We ran DD-PBE0 on HSE06 geometries on the La(Hf)–N(O) pair in monoclinic hafnium oxide [P2_1/c] (charge -1, spin 1/2, on the O site with 4 Hf at a mean 2.20 Å, about C1 symmetry, nucleus: Hf with 6 O at 2.04 to 2.29 Å and 1 N at 2.22 Å, 2.22 Å from the atom with the most spin) (remark: this charge is never the stable one; the isotropic part lacks core polarization) and found that its isotropic ¹⁷⁷Hf hyperfine coupling a is -11.4 MHz and its axial ¹⁷⁷Hf hyperfine coupling b (A∥ = a + 2b) is 1.20 MHz.
We ran DD-PBE0 on HSE06 geometries on the Mg(Hf)–N(O) pair in ordered Hf0.5Zr0.5O2 [Pc] (polar orthorhombic phase, Hf and Zr in alternate (001) planes, charge +2, spin 1/2, on the O site with 2 Hf and 1 Zr at a mean 2.11 Å, about C1 symmetry, nucleus: Hf with 6 O at 2.06 to 2.24 Å and 1 N at 2.31 Å, 2.31 Å from the atom with the most spin) (remark: the isotropic part lacks core polarization) and found that its isotropic ¹⁷⁷Hf hyperfine coupling a is -7.83 MHz and its axial ¹⁷⁷Hf hyperfine coupling b (A∥ = a + 2b) is 0.94 MHz.
We ran HSE06 on the Al(Si)–P(Si) pair in zircon-type hafnium silicate (charge +1, spin 1/2, about Cs symmetry, nucleus: Hf with 8 O at 2.10 to 2.33 Å, 2.33 Å from the atom with the most spin) (remark: the isotropic part lacks core polarization) and found that its isotropic ¹⁷⁷Hf hyperfine coupling a is -10.8 MHz and its axial ¹⁷⁷Hf hyperfine coupling b (A∥ = a + 2b) is -0.53 MHz.
We ran DD-PBE0 on HSE06 geometries on the Al(Si)–Hf(Si) pair in β-silicon nitride (charge 0, spin 1/2, about Cs symmetry, nucleus: Hf with 5 N at 1.97 to 2.78 Å, part of the defect, 2.02 Å from the atom with the most spin) (remark: the isotropic part lacks core polarization) and found that its isotropic ¹⁷⁷Hf hyperfine coupling a is -26.6 MHz and its axial ¹⁷⁷Hf hyperfine coupling b (A∥ = a + 2b) is 5.37 MHz.
When the Hf(Si)–S(O) pair in alpha-quartz silica [P3_221] (charge +3, spin 1/2, about C1 symmetry, nucleus: Hf with 6 O at 1.89 to 2.56 Å, part of the defect, 3.84 Å from the atom with the most spin) is calculated with DD-PBE0 on HSE06 geometries (remark: the isotropic part lacks core polarization), the isotropic ¹⁷⁷Hf hyperfine coupling a is -0.84 MHz and the axial ¹⁷⁷Hf hyperfine coupling b (A∥ = a + 2b) is 0.17 MHz.
When the Hf(Al)–Si(Al) pair in aluminum nitride (charge -1, spin 1/2, about Cs symmetry, nucleus: Hf with 5 N at 2.00 to 2.93 Å and 1 Si at 2.58 Å, part of the defect and with the most spin) is calculated with DD-PBE0 on HSE06 geometries (remark: hardly checked against measurements for such a metal; the orbital term is left out, and may be large; the isotropic part lacks core polarization), the isotropic ¹⁷⁷Hf hyperfine coupling a is -14.4 MHz and the axial ¹⁷⁷Hf hyperfine coupling b (A∥ = a + 2b) is -8.82 MHz.